Computed values

SiOCH model surface of methylated a-SiO2 (2.8 Si-CH3/nm², 1.4 OH/nm²), reaction [C4H12NSi]* + Ru(C6H6)(chd) → [C4H12NSi]Ru(C6H6)* + chd (Ru(C6H6)(chd) = (benzene)(1,3-cyclohexadiene)ruthenium) at a full inhibitor layer of bis(dimethylamino)dimethylsilane (bound by SiMe2(NMe2)2 + H* → SiC4H12N* + C2H7N; 0.7 per nm²), 1.45 nm² surface unit cell, gas-phase pressure of 10 Pa / transition-state theory on rev-vdW-DF2//r²SCAN+rVV10 (remark: not checked against measurements; from a constrained structure, not a true saddle; one patch of a glass that a learned potential made; the products lie above the transition state; the slab may have a lower form; with estimated vibrations) / log10 of the net rate per site in s⁻¹, ignoring competing reactions (150 °C) -24.3 / log10 of the net rate per site in s⁻¹, ignoring competing reactions (250 °C) -20.0 / log10 of the net rate per site in s⁻¹, ignoring competing reactions (350 °C) -17.2
β-Si3N4(0001) slab carrying 6.0 OH and 6.0 NH surface groups per nm², reaction O-[C4H12NSi]* + Ru(EtCp)2 → O-Ru(EtCp)* + [C4H12NSi]EtCp (Ru(EtCp)2 = bis(ethylcyclopentadienyl)ruthenium) at a full inhibitor layer of bis(dimethylamino)dimethylsilane (bound by SiMe2(NMe2)2 + H* → SiC4H12N* + C2H7N; 2.0 per nm²), less one molecule per cell,, 1.50 nm² surface unit cell, gas-phase pressure of 10 Pa / transition-state theory on ωB97M-V//r²SCAN+rVV10 (remark: not checked against measurements; from a constrained structure, not a true saddle; the final products' energy is unknown; the slab has a lower form; with estimated vibrations) / log10 of the net rate per site in s⁻¹, ignoring competing reactions (150 °C) -63.1 / log10 of the net rate per site in s⁻¹, ignoring competing reactions (250 °C) -51.2 / log10 of the net rate per site in s⁻¹, ignoring competing reactions (350 °C) -43.1
bare Ru(10-10) surface, reaction SiMe3(NMe2) → SiMe3* + NMe2* (SiMe3(NMe2) = (dimethylamino)trimethylsilane), 0.92 nm² surface unit cell, gas-phase pressure of 10 Pa / transition-state theory on optB88-vdW//r²SCAN+rVV10 (remark: r2SCAN+rVV10 missed its lab check on sticking probabilities; its electronic state is in doubt; r2SCAN+rVV10's magnetism here may be an artefact; the product can fall back, so it assumes a further step that takes 1 s; with estimated vibrations) / log10 of the net rate per site in s⁻¹, ignoring competing reactions (150 °C) -1.1 / log10 of the net rate per site in s⁻¹, ignoring competing reactions (250 °C) 0.7 / log10 of the net rate per site in s⁻¹, ignoring competing reactions (350 °C) -1.2 / log10 of the net rate per site in s⁻¹, ignoring competing reactions (450 °C) -3.1
OH-terminated amorphous Al2O3 (7.2 OH nm⁻²), reaction [C4H4N]* + MoCl5 → Cl* + [C4H4N]MoCl4 at a full inhibitor layer of pyrrole (bound by pyrrole + OH* → C4H4N* + H2O; 2.7 per nm²), less one molecule per cell,, 1.11 nm² surface unit cell, gas-phase pressure of 10 Pa / transition-state theory on rev-vdW-DF2//r²SCAN+rVV10 (remark: not checked against measurements; from a constrained structure, not a true saddle; in the adsorbed product the ligand only bridges to the surface; one patch of a glass that a learned potential made; the slab has a lower form; with estimated vibrations) / log10 of the net rate per site in s⁻¹, ignoring competing reactions (250 °C) 4.1 / log10 of the net rate per site in s⁻¹, ignoring competing reactions (400 °C) 4.1 / log10 of the net rate per site in s⁻¹, ignoring competing reactions (550 °C) 3.9
bare W(110) surface, reaction MoCp2H2 → MoH(C5H5)2* + H* (MoCp2H2 = bis(cyclopentadienyl)dihydridomolybdenum) at a full inhibitor layer of bis(dimethylamino)dimethylsilane (bound by SiMe2(NMe2)2 → SiC4H12N* + C2H6N*; 1.3 per nm²), less one molecule per cell,, 1.48 nm² surface unit cell, gas-phase pressure of 10 Pa / transition-state theory on optB88-vdW//r²SCAN+rVV10 (remark: not checked against measurements; assumes that the H is carried off; with estimated vibrations) / log10 of the net rate per site in s⁻¹, ignoring competing reactions (150 °C) 4.2 / log10 of the net rate per site in s⁻¹, ignoring competing reactions (250 °C) 4.2 / log10 of the net rate per site in s⁻¹, ignoring competing reactions (350 °C) 4.1